| Compound | Symmetry | Case | Method | Remark | Result |
|---|---|---|---|---|---|
| the gas-phase dissociative ionization e⁻ + Ru(C2H4)(CO)3 → Ru(CO)3 + C2H4⁺ + 2 e⁻ | - | - | r2SCAN-D4//ωB97X-D3(BJ) | not checked against measurements | thermodynamic threshold energy at 0 K 11.77 eV |
| CHOH* → CH* + OH* on Mo(321) | - | - | RPBE//rev-vdW-DF2 | - | barrier height from the adsorbed reactant to the transition state 0.11 eV |
| amorphous HfO₂ surface at a coverage of 6.7 OH per nm² | - | N atom (in C8H25HfN4; bonded to H, 2 C and Hf; donating an H bond to O) of reacted Hf(NMe2)4 (turned into C8H25HfN4 (with H from the slab, on Hf and O)), adsorbed at an areal density of 0.84/nm² | r2SCAN on r2SCAN+rVV10 geometries | one small patch, and a learned potential made the glass; other products may be lower | atoms-in-molecules (AIM) charge on N in the ground state -1.23 e; Bader charge on core-ionised N, counting the hole's positive charge -1.21 e; gain in QTAIM electron population of the adsorbate due to the core hole (exaggerates the charge transfer) 0.12 |
| amorphous phase of InGaZnO₄ (270 K/ps quench) | - | O atom (bonded to 3 In and 1 Ga; 3.16 Å from the defect) at an O vacancy (charge +2; the missing O was bonded to 1 In, 1 Ga and 1 Zn; nearest metals Zn at 1.7 Å, In at 2.1 Å, Ga at 2.9 Å, Zn at 3.2 Å and Zn at 3.5 Å) | HSE06 on r2SCAN geometries | such values missed their lab check; a learned potential made the glass; includes a lasting rearrangement of the glass | nuclear quadrupole coupling constant C_Q of ¹⁷O 2.61 MHz |
| 4H-carborundum | - | Cl_C-V_Si associate, 4H polytype, charge +1, spin 1, on the hexagonal site of Si and the quasi-cubic site of C, about Cs symmetry, nucleus: C with 3 Si at 1.83 to 1.84 Å, with the most spin, mean of 2 alike | DFT-HSE06 | - | isotropic ¹³C hyperfine coupling constant 58.9 MHz; dipolar part of the ¹³C hyperfine interaction, (A∥ − A_iso)/2 24.8 MHz; spin-up minus spin-down electron count in the atom's Voronoi cell 0.568 electrons; atomic s spin population ρ_s (PAW sphere) 0.025 electrons; l = 1 component of the spin population in the atom's PAW sphere 0.284 electrons |
| bare Si(001)-2×1 | - | band of the As-H stretch of AsH2 bonded to Si (the lower in wavenumber of 2 such; one mode per cell) at the reacting site after the step AsH3(g) → AsH2* + H* (at neighbouring atoms of two dimers in one row (bare Si and bare Ge)), A_cell = 2.4 nm² | r2SCAN+rVV10 | not checked against measurements; this method's intensities are noisy on Si and Ge, and weak ones by twofold or more; the product may have lower forms | surface-normal component of the infrared intensity per cell 0.8 km/mol |
| OH⁻-mediated Si–Ge bond scission in the SiGe model cluster SiH(GeH₃)₂-GeH₃ in water | - | 3 extra explicit H2O, [etchant] = 1 M, associative pathway | ωB97M-V/SMD//B3LYP-D4 | this method missed its lab check | reactant complex (RC) electronic energy relative to infinitely separated reactants -22.2 kJ mol⁻¹; electronic energy of the Si–O bond-forming first transition state with respect to the separated reactants -14.8 kJ mol⁻¹; electronic energy of INT1 (adduct) relative to the isolated reactants -37.9 kJ mol⁻¹; E_el(INT2, bond cleaved, new group on the center) − E_el(separated reactants) -39.3 kJ mol⁻¹; electronic energy of the third transition state (hydrogen transfer) with respect to the separated reactants -19.6 kJ mol⁻¹; E_elec(PC) rel. to isolated reactants -103.8 kJ mol⁻¹ |
| zirconium oxide | Pca2₁ | Re_Zr center | DFT-r2SCAN | - | Bader charge of the Re atom in charge state -3 1.09 e |
| freestanding Ga₂O₃ membrane with (010) faces and 10 cation layers, taken from the β polymorph (C2/m) | - | Miller indices referred to a 12.2 × 3.0 × 5.8 Å cell, 2 H₂O adsorbed per 69 Å² surface cell on each side | r2SCAN+rVV10 | not checked against measurements | energy relative to the bulk β (C2/m) phase and free H2O at 0 K 195.8 meV per cation |
| the aqueous oxidation of the Si-Si bond of SiH2(OH)-Si(OH)3 (a cluster model of silicon) by H2O2 | - | 3 further explicit waters, etchant at 1 mol/L, multistep oxidation | LC-ωPBE-D3(BJ)/SMD//B3LYP-D4 | this method missed its lab check; in ωB97M-V/SMD it lies below a neighboring minimum, so is no barrier from that side | ΔG(separated reactants → TS1) for Si-O formation with 2 H transfers at 25 °C 74.2 kJ mol⁻¹ |
| tetragonal (P42/nmc) HfO2 with In on 12.5% of the cation sites and Nb on 12.5% of the cation sites | - | stress-free, one quasi-random Hf24In4Nb4O64 cell | r2SCAN+rVV10 | the tetragonal cell is distorted, and is tetragonal only on average | effective CN of In 5.9; mean In bond length 2.164 angstrom; effective CN of Hf 6.4; mean Hf bond length 2.126 angstrom; effective CN of Nb 5.0; mean Nb bond length 1.960 angstrom |
| oxygen vacancy after addition of 2 H in the near-interface region of Al₂O₃ (amorphous) on In₂O₃(001) (bixbyite) | - | located in bixbyite-type In₂O₃ at a distance of 2.4 Å from interface 1 | TASK | one site in one model; the passivant doesn't stay bonded at the defect; a nearby site is lower; a lower state of another sort isn't counted; its depth differs with its charge; the same calculation in HSE06 missed its lab check | position of the +4/+2 defect level above the bixbyite In₂O₃ valence band maximum 1.26 eV |
| gas-phase reaction AlF2Cl → AlFCl + F | - | - | a collision-limit estimate on r2SCAN-D4//PBE0-D3(BJ) | not checked against measurements | log10 of an upper bound on the high-pressure rate constant in s⁻¹ at 200 °C -51.9; log10 of an upper bound on the high-pressure rate constant in s⁻¹ at 300 °C -39.8; log10 of an upper bound on the high-pressure rate constant in s⁻¹ at 400 °C -31.3 |
| wurtzite Al₀.₇₅Sc₀.₂₅N with 25% Ga on the cation sublattice | - | fully relaxed, single Al₂₄Sc₁₂Ga₁₂N₄₈ SQS | DFT (LDA) | - | cell length a 3.210 angstrom; cell parameter c 5.029 angstrom |
| the reaction BHBr* → BBr* + H* on W(110) | - | - | RPBE//rev-vdW-DF2 | - | barrier height from the adsorbed reactant to the transition state 0.21 eV |
| anti-aligned ZrSe₂ bilayer in the AbC AcB registry | - | under -4% biaxial strain, stacking listed bottom to top, anions in uppercase | rev-vdW-DF2 | not checked against measurements; rough, as the gap is nearly or fully closed; sensitive to the choice of valence shells | vertical distance between the nearest atomic planes of adjacent layers 3.053 angstrom |